r²SCAN gives Y4ScMg5 (P4/mmm) an Y 4d projected DOS at the Fermi level (states/eV per Y atom) of 1.37 and a Sc 3d projected DOS at the Fermi level (states/eV per Sc atom) of 1.51.
r²SCAN gives intermetallic Sr$_4$IrSn$_8$ (#25) a Sr 4d projected DOS at the Fermi level (states/eV per Sr atom) of 0.38, an Ir 5d projected DOS at the Fermi level (states/eV per Ir atom) of 0.43, a Sn 5s projected DOS at the Fermi level (states/eV per Sn atom) of 0.048 and a Sn 5p projected DOS at the Fermi level (states/eV per Sn atom) of 0.40.
r²SCAN gives ScIrZn (Cmcm) a Sc 3d projected DOS at the Fermi level (states/eV per Sc atom) of 0.71, an Ir 5d projected DOS at the Fermi level (states/eV per Ir atom) of 0.30 and a Zn 3d projected DOS at the Fermi level (states/eV per Zn atom) of 0.015.
r²SCAN gives LaNi3AuGa (P2/m) a La 5d projected DOS at the Fermi level (states/eV per La atom) of 0.61, a La 4f projected DOS at the Fermi level (states/eV per La atom) of 0.059, a Ni 3d projected DOS at the Fermi level (states/eV per Ni atom) of 0.61, an Au 5d projected DOS at the Fermi level (states/eV per Au atom) of 0.10, a Ga 4s projected DOS at the Fermi level (states/eV per Ga atom) of 0.063 and a Ga 4p projected DOS at the Fermi level (states/eV per Ga atom) of 0.39.
r²SCAN gives palladium antimonide (Pd$_{13}$Sb$_2$) (#2) a Pd 4d projected DOS at the Fermi level (states/eV per Pd atom) of 0.54, a Sb 5s projected DOS at the Fermi level (states/eV per Sb atom) of 0.12 and a Sb 5p projected DOS at the Fermi level (states/eV per Sb atom) of 0.29.
r²SCAN predicts that intermetallic LaNi$_3$ZnAl (#10) has a La 5d projected DOS at the Fermi level (states/eV per La atom) of 0.84, a La 4f projected DOS at the Fermi level (states/eV per La atom) of 0.076, a Ni 3d projected DOS at the Fermi level (states/eV per Ni atom) of 0.59, a Zn 3d projected DOS at the Fermi level (states/eV per Zn atom) of 0.019 and an Al 3p projected DOS at the Fermi level (states/eV per Al atom) of 0.54.
r²SCAN gives yttrium zinc silicide (Y$_2$Zn$_5$Si) (#63) an Y 4d projected DOS at the Fermi level (states/eV per Y atom) of 0.84, a Zn 3d projected DOS at the Fermi level (states/eV per Zn atom) of 0.010 and a Si 3p projected DOS at the Fermi level (states/eV per Si atom) of 0.16.
r²SCAN gives MgHfPt2Al2 (P-3m1) a Hf 5d projected DOS at the Fermi level (states/eV per Hf atom) of 0.96, a Pt 5d projected DOS at the Fermi level (states/eV per Pt atom) of 0.22 and an Al 3p projected DOS at the Fermi level (states/eV per Al atom) of 0.34.
r²SCAN gives intermetallic LaMg$_4$Pd$_2$ (#136) a La 5d projected DOS at the Fermi level (states/eV per La atom) of 1.29, a La 4f projected DOS at the Fermi level (states/eV per La atom) of 0.094 and a Pd 4d projected DOS at the Fermi level (states/eV per Pd atom) of 0.12.
r²SCAN predicts that lanthanum cobalt gallium nitride (La$_3$Co$_2$Ga$_2$N$_3$) (#139) has a La 5d projected DOS at the Fermi level (states/eV per La atom) of 0.27, a La 4f projected DOS at the Fermi level (states/eV per La atom) of 0.049, a Co 3d projected DOS at the Fermi level (states/eV per Co atom) of 0.98, a Ga 4s projected DOS at the Fermi level (states/eV per Ga atom) of 0.022, a Ga 4p projected DOS at the Fermi level (states/eV per Ga atom) of 0.18 and a N 2p projected DOS at the Fermi level (states/eV per N atom) of 0.13.
r²SCAN predicts that lanthanum ruthenium gallium germanide (La$_3$RuGa$_3$Ge$_2$) (#189) has a Ge 4p projected DOS at the Fermi level (states/eV per Ge atom) of 0.11.
r²SCAN predicts that V6CrCo (Pm-3) has a V 3d projected DOS at the Fermi level (states/eV per V atom) of 0.83, a Cr 3d projected DOS at the Fermi level (states/eV per Cr atom) of 0.93 and a Co 3d projected DOS at the Fermi level (states/eV per Co atom) of 0.59.